First-principles data

C54 RuAl₂, substitutional chlorine impurity at the ruthenium site, 1 in 8 by DFT-PBEsol (remark: doubtful: the moment doesn't fit the electron count, so bands are partly filled on this k-mesh) -> net spin moment of the cell 0.616 μB, largest spin moment on one atom 0.058 μB